Simulation summary

G0W0@ωB97X-D3(BJ)//ωB97X-D3(BJ) gives gaseous InMe2(SiH3) (name: dimethyl(silyl)indium) (remark: not checked against measurements) a binding energy of occupied level 2 (counted from the highest, with levels of like energy grouped) of 9.4 eV, a binding energy of occupied level 3 (counted from the highest, with levels of like energy grouped) of 12.3 eV, a binding energy of occupied level 4 (counted from the highest, with levels of like energy grouped) of 13.0 eV, a binding energy of occupied level 5 (counted from the highest, with levels of like energy grouped) of 13.7 eV, a binding energy of occupied level 6 (counted from the highest, with levels of like energy grouped) of 17.5 eV and a binding energy of occupied level 7 (counted from the highest, with levels of like energy grouped) of 21.5 eV.
RPBE//r2SCAN+rVV10 predicts that the etch step (*Ge)2(*GeH)GeBr + HCl(g) → (*Ge)2GeBrCl + *GeH2 (HCl breaking the Ge-Ge dimer bond) on (100) germanium with a 2×1 dimer reconstruction and every dimer atom singly H-terminated (1.28 nm² surface cell) (remark: not checked against measurements) has an adsorption energy before reaction (negative if bound) of 0.01 eV, a reaction energy (from the separated reactants to the product) of 0.77 eV and a reaction energy (from the separated reactants to the product, at the best site found) of 0.39 eV.
r2SCAN-D4/SMD//B3LYP-D4 gives the Ta–N hydrolysis step in wet etching of surface-oxidized tantalum nitride by aqueous acid (H3O⁺ on the TaO(OH)2-NHTaO(OH)2 cluster) (hydrolysis reaction, 3 additional explicit waters, etchant concentration 1 mol/L) (remark: this method missed its lab check; the metal has fewer neighbors than in many solids, so may react far more easily than its film; the metal may hold too few waters; ωB97M-V's barriers on metals are below measured ones; forms with a further bridge, which can be much lower, were left out) a Gibbs energy barrier at 25 °C (largest rise from the reactants or any minimum reached first) of 42.4 kJ/mol and a log10 of the Eyring rate per bond in s⁻¹ (25 °C, 1 mol/L of etchant) of 5.4.
r2SCAN+rVV10 predicts that a vacuum-separated Hf0.5Zr0.5O2 (101) slab containing 6 cation planes and constructed from the tetragonal structure (space group P42/nmc) (indexed on a 3.6 × 3.6 × 5.2 Å cell, Hf and Zr in alternate planes, with 2 H2O taken up on each face, doped with 1 Ti for Hf per 45 Å² cell, dopants in the middle layers) (remark: not checked against measurements; the doped film is only metastable) has a mean effective coordination number of Ti of 4.3, a mean bond length of Ti of 1.911 Å, a mean Bader charge of Ti of 2.32 e and a mean change in the bond vectors far from the dopants of 0.04 Å.
rev-vdW-DF2 gives adsorbed CO2 on Ir(111) with preadsorbed CO at 3.9 per nm² (surface cell area 1.03 nm²) a O-C bond length within the adsorbate of 1.17 Å.
r2SCAN on HSE06 geometries gives an As–S defect pair (As_Si–S_O) in α-quartz SiO2 (charge 0, spin 1/2, about C1 symmetry, nucleus: O with 1 Si at 1.63 Å and 1 As at 1.79 Å, 4.02 Å from the atom with the most spin) (remark: in a test radical the isotropic part was over 25% off the all-electron value) an isotropic ¹⁷O hyperfine coupling a of -105 MHz and an axial ¹⁷O hyperfine coupling b (A∥ = a + 2b) of -32.7 MHz.
transition-state theory on r2SCAN+rVV10 gives the reaction Zn-O + NH3 → Zn-NH2 + H-O of one molecule with one Zn-O bond in ZnSnO3 (amorphous) (a single bond of length 2.01 Å selected for low TS energy, target Zn bound to 4 O, departing O bound to 2 Sn plus 1 Zn at 98° and 132° from the bond) (remark: not checked against measurements; a learned potential made the glass; other bonds change too; may be several orders of magnitude too high; the search is unsure in glasses with a metal; rough, as the saddle's unstable mode wasn't resolved; the energy may include a settling of the glass; a higher saddle may lie on the way; no tunnelling or back reaction) a log10 of the rate per bond in s⁻¹ (in equilibrium with the gas at 1 bar, 25 °C) of -7.8.
r²SCAN gives a Ga atom (bonded to 4 O and 1 H; to 4 O without the defect; 1.76 Å from the defect) at interstitial H (charge -1; as H on metal; nearest metals Zn at 1.6 Å, Ga at 1.8 Å, Zn at 2.9 Å, Ga at 3.0 Å and Ga at 3.3 Å) in amorphous multicomponent oxide with In, Ga and Zn cations in a mole ratio of 1:1:2 (remark: not checked against measurements; a learned potential made the glass; usually not the lowest form at this charge; includes a lasting rearrangement of the glass; without the cell's charged background, about 0.2 eV higher per unit of positive charge; with the core hole its sign may differ) an initial-state Ga 1s binding-energy shift (relative to its element's mean in the defect-free film) of -0.22 eV and an initial-state Ga 1s binding-energy shift (relative to the same atom without the defect) of -0.35 eV.